DFT results

r²SCAN+rVV10 gives TlGaI4 (P21/c) a 5p-projected electron count per I site in the occupied bands of 5.2 and a centroid of the occupied I 5p PDOS (E_VBM = 0) of -1.41 eV.

r2SCAN meta-GGA predicts that Ca2Pd3PtSn4 (P-4m2) has a 4d-projected electron count per Pd site in the occupied bands of 9.4, a Pd 4d-band center vs. EF (occupied states) of -3.42 eV, a 5d-projected electron count per Pt site in the occupied bands of 9.1, a Pt 5d-band center vs. EF (occupied states) of -3.42 eV, a 5s-projected electron count per Sn site in the occupied bands of 1.5 and a Sn 5s-band center vs. EF (occupied states) of -7.69 eV.

r²SCAN+rVV10 predicts that orthorhombic antimony(III) oxyfluoride (Pnma) has a 5s-projected electron count per Sb site in the occupied bands of 1.6, a centroid of the occupied Sb 5s PDOS (E_VBM = 0) of -5.84 eV, a 5p-projected electron count per Sb site in the occupied bands of 1.4, a centroid of the occupied Sb 5p PDOS (E_VBM = 0) of -3.73 eV, a 2p-projected electron count per O site in the occupied bands of 5.0 and a centroid of the occupied O 2p PDOS (E_VBM = 0) of -3.31 eV.

r2SCAN meta-GGA predicts that tetragonal Ti₅TaOs₄ (P4/mmm) has a 3d-projected electron count per Ti site in the occupied bands of 2.8, a Ti 3d-band center vs. EF (occupied states) of -2.49 eV, a 5d-projected electron count per Ta site in the occupied bands of 4.2, a Ta 5d-band center vs. EF (occupied states) of -1.73 eV, a 5d-projected electron count per Os site in the occupied bands of 7.0 and an Os 5d-band center vs. EF (occupied states) of -3.03 eV.

r2SCAN meta-GGA predicts that triclinic SrAsO₃ (P1) has a 4s-projected electron count per As site in the occupied bands of 0.9, a centroid of the occupied As 4s PDOS (E_VBM = 0) of -7.35 eV, a 4p-projected electron count per As site in the occupied bands of 1.5, a centroid of the occupied As 4p PDOS (E_VBM = 0) of -3.96 eV, a 2p-projected electron count per O site in the occupied bands of 5.1 and a centroid of the occupied O 2p PDOS (E_VBM = 0) of -2.46 eV.

r²SCAN+rVV10 gives NaLaIn2Cl6 (R3) a 5d-projected electron count per La site in the occupied bands of 1.5, a 4f-projected electron count per La site in the occupied bands of 0.2, a centroid of the occupied La 4f PDOS (E_VBM = 0) of -1.98 eV, a 5s-projected electron count per In site in the occupied bands of 1.9, a centroid of the occupied In 5s PDOS (E_VBM = 0) of -1.66 eV and a 5p-projected electron count per In site in the occupied bands of 0.7.

r2SCAN meta-GGA gives Sr2Pd15Bi2 (R-3m) a 4d-projected electron count per Pd site in the occupied bands of 9.4, a Pd 4d-band center vs. EF (occupied states) of -2.36 eV, a 6s-projected electron count per Bi site in the occupied bands of 1.8, a Bi 6s-band center vs. EF (occupied states) of -10.81 eV, a 6p-projected electron count per Bi site in the occupied bands of 2.9 and a Bi 6p-band center vs. EF (occupied states) of -4.19 eV.

r²SCAN+rVV10 gives triclinic Ag₈GeTe₆ (P1) a 4d-projected electron count per Ag site in the occupied bands of 9.9, a centroid of the occupied Ag 4d PDOS (E_VBM = 0) of -4.25 eV, a 4s-projected electron count per Ge site in the occupied bands of 1.4, a centroid of the occupied Ge 4s PDOS (E_VBM = 0) of -9.71 eV, a 4p-projected electron count per Ge site in the occupied bands of 2.5 and a 5s-projected electron count per Te site in the occupied bands of 1.8.

r2SCAN meta-GGA gives trigonal HfZr₃As₄ (P3m1) a 5d-projected electron count per Hf site in the occupied bands of 3.1, a 4d-projected electron count per Zr site in the occupied bands of 3.1, a Zr 4d-band center vs. EF (occupied states) of -3.08 eV, a 4s-projected electron count per As site in the occupied bands of 1.5, an As 4s-band center vs. EF (occupied states) of -11.84 eV and a 4p-projected electron count per As site in the occupied bands of 3.8.

r2SCAN meta-GGA predicts that orthorhombic Ti₆FeCo (Amm2) has a 3d-projected electron count per Ti site in the occupied bands of 2.9, a Ti 3d-band center vs. EF (occupied states) of -1.51 eV, a 3d-projected electron count per Fe site in the occupied bands of 6.9, a Fe 3d-band center vs. EF (occupied states) of -2.09 eV, a 3d-projected electron count per Co site in the occupied bands of 7.9 and a Co 3d-band center vs. EF (occupied states) of -2.41 eV.

r²SCAN+rVV10 predicts that triclinic K₃Pb₂Cl₈ (P1̄) has a 3p-projected electron count per K site in the occupied bands of 6.0, a centroid of the occupied K 3p PDOS (E_VBM = 0) of -11.90 eV, a 6s-projected electron count per Pb site in the occupied bands of 1.8, a centroid of the occupied Pb 6s PDOS (E_VBM = 0) of -6.32 eV, a 6p-projected electron count per Pb site in the occupied bands of 1.3 and a 3p-projected electron count per Cl site in the occupied bands of 5.6.

r2SCAN meta-GGA gives KPaTiO5 (C2/c) a 3d-projected electron count per Ti site in the occupied bands of 2.0, a centroid of the occupied Ti 3d PDOS (E_VBM = 0) of -2.36 eV, a 2p-projected electron count per O site in the occupied bands of 4.7 and a centroid of the occupied O 2p PDOS (E_VBM = 0) of -1.76 eV.

r2SCAN meta-GGA predicts that La6IrGe2 (P-62m) has a 5d-projected electron count per La site in the occupied bands of 2.2, a La 5d-band center vs. EF (occupied states) of -1.76 eV, a 4f-projected electron count per La site in the occupied bands of 0.2, a La 4f-band center vs. EF (occupied states) of -1.46 eV, a 5d-projected electron count per Ir site in the occupied bands of 7.9 and an Ir 5d-band center vs. EF (occupied states) of -2.74 eV.

r²SCAN+rVV10 gives C28H28Br2N4O10Zn (P-1) a 2p-projected electron count per C site in the occupied bands of 2.7, a centroid of the occupied C 2p PDOS (E_VBM = 0) of -5.60 eV, a 2p-projected electron count per O site in the occupied bands of 4.8, a centroid of the occupied O 2p PDOS (E_VBM = 0) of -4.12 eV, a 4p-projected electron count per Br site in the occupied bands of 5.0 and a centroid of the occupied Br 4p PDOS (E_VBM = 0) of -2.67 eV.

r2SCAN meta-GGA gives YRuPd2B (P4/mmm) a 2p-projected electron count per B site in the occupied bands of 2.4 and a B 2p-band center vs. EF (occupied states) of -4.43 eV.

r²SCAN+U predicts that cubic cesium hexabromouranate(IV) (Fm3̄m) has a 5p-projected electron count per Cs site in the occupied bands of 6.0, a centroid of the occupied Cs 5p PDOS (E_VBM = 0) of -7.46 eV, a 6d-projected electron count per U site in the occupied bands of 2.3, a 5f-projected electron count per U site in the occupied bands of 2.8, a centroid of the occupied U 5f PDOS (E_VBM = 0) of -0.74 eV and a 4p-projected electron count per Br site in the occupied bands of 5.4.

r²SCAN+rVV10 gives C8H9NO3 (P-1) a 2p-projected electron count per N site in the occupied bands of 3.7 and a centroid of the occupied N 2p PDOS (E_VBM = 0) of -6.14 eV.

r2SCAN meta-GGA predicts that tetragonal LaRuRh₂B (P4/mmm) has a 4d-projected electron count per Rh site in the occupied bands of 8.2, a Rh 4d-band center vs. EF (occupied states) of -2.53 eV, a 2p-projected electron count per B site in the occupied bands of 2.4 and a B 2p-band center vs. EF (occupied states) of -4.00 eV.

r2SCAN meta-GGA gives cubic K₃SbO₃ (P2₁3) a 2p-projected electron count per O site in the occupied bands of 5.2 and a centroid of the occupied O 2p PDOS (E_VBM = 0) of -1.56 eV.

r2SCAN meta-GGA predicts that Sr3LaB24 (Cmmm) has a 5d-projected electron count per La site in the occupied bands of 1.6, a La 5d-band center vs. EF (occupied states) of -4.81 eV, a 4f-projected electron count per La site in the occupied bands of 0.2, a La 4f-band center vs. EF (occupied states) of -3.06 eV, a 2p-projected electron count per B site in the occupied bands of 2.5 and a B 2p-band center vs. EF (occupied states) of -5.17 eV.

r²SCAN+rVV10 gives orthorhombic La₅In₂Te₂ (Cmce) a 5d-projected electron count per La site in the occupied bands of 2.1, a La 5d-band center vs. EF (occupied states) of -1.84 eV, a 4f-projected electron count per La site in the occupied bands of 0.1, a La 4f-band center vs. EF (occupied states) of -1.52 eV, a 5s-projected electron count per In site in the occupied bands of 1.1 and an In 5s-band center vs. EF (occupied states) of -5.28 eV.

r2SCAN meta-GGA gives orthorhombic Y₂ZrIr₂In₃ (Amm2) a 4d-projected electron count per Y site in the occupied bands of 2.1, an Y 4d-band center vs. EF (occupied states) of -2.43 eV, a 4d-projected electron count per Zr site in the occupied bands of 2.9, a Zr 4d-band center vs. EF (occupied states) of -2.61 eV, a 5d-projected electron count per Ir site in the occupied bands of 8.1 and an Ir 5d-band center vs. EF (occupied states) of -2.53 eV.

r²SCAN+U predicts that cubic K₂ZnNiF₆ (Fm3̄m) has a 2p-projected electron count per F site in the occupied bands of 5.8 and a centroid of the occupied F 2p PDOS (E_VBM = 0) of -3.04 eV.

r²SCAN+U gives trigonal HgZnNiF₆ (P3̄1c) a 2p-projected electron count per F site in the occupied bands of 5.7 and a centroid of the occupied F 2p PDOS (E_VBM = 0) of -3.00 eV.

r²SCAN+U predicts that green phase Y211 has a 5p-projected electron count per Ba site in the occupied bands of 5.9, a centroid of the occupied Ba 5p PDOS (E_VBM = 0) of -10.99 eV, a 4d-projected electron count per Y site in the occupied bands of 1.3, a centroid of the occupied Y 4d PDOS (E_VBM = 0) of -2.61 eV, a 3d-projected electron count per Cu site in the occupied bands of 9.2 and a centroid of the occupied Cu 3d PDOS (E_VBM = 0) of -3.49 eV.

r2SCAN meta-GGA predicts that rhombohedral CsNa(BH₄)₂ (R3̄m) has a 5p-projected electron count per Cs site in the occupied bands of 6.0, a centroid of the occupied Cs 5p PDOS (E_VBM = 0) of -5.77 eV, a 2p-projected electron count per B site in the occupied bands of 2.8, a centroid of the occupied B 2p PDOS (E_VBM = 0) of -0.71 eV, a 1s-projected electron count per H site in the occupied bands of 1.0 and a centroid of the occupied H 1s PDOS (E_VBM = 0) of -1.88 eV.

r²SCAN+rVV10 predicts that monoclinic C₁₄H₁₈CuIN₄S₂ (C2/c) has a 2p-projected electron count per C site in the occupied bands of 2.7, a centroid of the occupied C 2p PDOS (E_VBM = 0) of -6.06 eV, a 3p-projected electron count per S site in the occupied bands of 3.8, a centroid of the occupied S 3p PDOS (E_VBM = 0) of -3.67 eV, a 5p-projected electron count per I site in the occupied bands of 5.6 and a centroid of the occupied I 5p PDOS (E_VBM = 0) of -1.38 eV.

r2SCAN meta-GGA predicts that tetragonal Y₂Au₂Sn (P4/mbm) has a 5p-projected electron count per Sn site in the occupied bands of 3.0 and a Sn 5p-band center vs. EF (occupied states) of -2.68 eV.

r2SCAN meta-GGA predicts that triclinic Rb₈Au₂HgO (P1̄) has a 2p-projected electron count per O site in the occupied bands of 5.3 and an O 2p-band center vs. EF (occupied states) of -1.69 eV.

r2SCAN meta-GGA gives tetragonal Mg₂InSn₂ (P4/mbm) a 5p-projected electron count per Sn site in the occupied bands of 3.3 and a Sn 5p-band center vs. EF (occupied states) of -2.85 eV.

r2SCAN meta-GGA gives hexagonal Zr₃Ti₃GeSi₂ (P6̄2m) a 4d-projected electron count per Zr site in the occupied bands of 3.2, a Zr 4d-band center vs. EF (occupied states) of -1.57 eV, a 3d-projected electron count per Ti site in the occupied bands of 2.9, a Ti 3d-band center vs. EF (occupied states) of -1.27 eV, a 4s-projected electron count per Ge site in the occupied bands of 1.3 and a Ge 4s-band center vs. EF (occupied states) of -9.08 eV.

r2SCAN meta-GGA predicts that monoclinic Ti₅Rh₆In (P2/m) has a 3d-projected electron count per Ti site in the occupied bands of 2.7, a Ti 3d-band center vs. EF (occupied states) of -2.66 eV, a 4d-projected electron count per Rh site in the occupied bands of 8.3, a Rh 4d-band center vs. EF (occupied states) of -3.32 eV, a 5s-projected electron count per In site in the occupied bands of 1.1 and an In 5s-band center vs. EF (occupied states) of -6.99 eV.